DFT results

Task: estimate the GGA-PBEsol result for PtVGeSi (space group P4mm) (remark: doubtful).
Answer: Fermi velocity averaged over the Fermi surface 3.295 10⁵ m/s

Q: What does HSE give for AgMg5 (space group I4/mcm) (on the lattice of AgIn5)?
A: The calculated band gap E$_{g}$ is 0.0 eV.

Task: estimate the PET-OMat-S (machine-learned potential) result for CrWP$_{8}$ (space group C2, monoclinic).
Answer: heat of formation -0.3 eV/atom

Q: What does HLE17 give for an atomically thin sheet of ordered InTe$_{0.5}$Se$_{0.5}$?
A: The calculated direct band gap is 1.617 eV.